Computed values

compound & system & functional & remark & result \\
\hline
wurtzite AlN(0001) film sandwiched between two Pt(111) electrodes under short-circuit boundary conditions & 8 cation planes thick, fcc Pt strained to fit the film, abrupt single-domain model, with 1 N added for each outermost cation at its top interface, at the bottom electrode & LDA on r2SCAN+rVV10 geometries & the same calculation in r2SCAN+rVV10 missed its lab check; an electrode reconstructed; includes any change in the interface's bonding & change in electron Schottky barrier height on polarization reversal (P away from minus toward the electrode) -0.04 eV \\
wurtzite-phase Al0.86B0.14N (0001) layer between two grounded N-terminated WN (0001) contacts & t = 8 cation layers, ordered zigzag chains of minority cations, WN (NiAs type) strained to film, monodomain, abrupt interfaces & LDA on r2SCAN+rVV10 geometries & the same calculation in r2SCAN+rVV10 missed its lab check; the electrode is strained by up to 5.5%; an electrode reconstructed; includes any change in the interface's bonding & change in electron Schottky barrier height on polarization reversal (P away from minus toward the electrode) -0.44 eV \\
a shorted capacitor of polar (Pca21) Hf0.5Zr0.5O2 (001) between Ta-ended TaN(111) electrodes & 8 cation planes thick, ordered alloy, rock-salt TaN strained to fit the film, abrupt single-domain model, polarization counted from cubic fluorite, with 1/2 N added for each outermost cation at its top interface, at the top electrode & RPBE on r2SCAN+rVV10 geometries & the same calculation in r2SCAN+rVV10 missed its lab check; an electrode reconstructed; includes any change in the interface's bonding & change in electron Schottky barrier height on polarization reversal (P away from minus toward the electrode) 0.08 eV \\
a shorted capacitor of polar (Pca21) Hf0.5Zr0.5O2 (001) between RuAl(110) electrodes & 8 cation planes thick, ordered alloy, CsCl-type RuAl strained to fit the film, abrupt single-domain model, polarization counted from cubic fluorite, with 1/2 O removed for each outermost cation at its top interface, at the bottom electrode & TASK on r2SCAN+rVV10 geometries & the same calculation in r2SCAN+rVV10 missed its lab check; includes any change in the interface's bonding & change in electron Schottky barrier height on polarization reversal (P away from minus toward the electrode) -0.11 eV \\
WZ Zn0.67Mg0.33O(0001) between (0001)-oriented zirconium plates with no voltage across them & 8 cation layers thick, ordered alloy with zigzag minority-cation chains, hcp Zr strained to match the film, single domain & PBEsol with a finer k-mesh on r2SCAN+rVV10 geometries & the same calculation in r2SCAN+rVV10 missed its lab check; an interface reacted; carriers spilled into the film in r2SCAN+rVV10, so barriers and fields reflect a pinned band edge, not the interface; includes any change in the interface's bonding & change in electron Schottky barrier height on polarization reversal (P away from minus toward the electrode) -0.72 eV \\
shorted metal-ferroelectric-metal structure of Pca2_1 Hf0.5Zr0.5O2(001) with Ti-terminated TiN(111) as top and bottom electrodes & 8 cation planes thick, ordered alloy, rock-salt TiN strained to fit the film, abrupt single-domain model, polarization counted from cubic fluorite, with 1 O removed for each outermost cation at its top interface, at the top electrode & PBEsol with a finer k-mesh on r2SCAN+rVV10 geometries & the same calculation in r2SCAN+rVV10 missed its lab check; a band edge is near the Fermi level in r2SCAN+rVV10, so carriers may spill into the film; electrons in the film probably pin an interface's barrier; includes any change in the interface's bonding & change in electron Schottky barrier height on polarization reversal (P away from minus toward the electrode) 0.79 eV \\
a shorted capacitor of tetragonal (P4mm) BaTiO3 (001) between Pt(001) electrodes & 25 cation planes thick, ending in BaO, fcc Pt strained to fit the film, abrupt single-domain model & r2SCAN+rVV10 & this method missed its lab check; includes any change in the interface's bonding & change in electron Schottky barrier height on polarization reversal (P away from minus toward the electrode) -0.48 eV; effective interfacial screening length -0.056 Å \\
shorted FeCAP made of (001)-oriented Pca21 ZrO2 and Mo(110) electrodes & 8 cation planes thick, bcc Mo strained to fit the film, abrupt single-domain model, polarization counted from cubic fluorite, with 1/2 O added for each outermost cation at its top interface, at the top electrode & LDA on r2SCAN+rVV10 geometries & the same calculation in r2SCAN+rVV10 missed its lab check; includes any change in the interface's bonding & change in electron Schottky barrier height on polarization reversal (P away from minus toward the electrode) -0.11 eV \\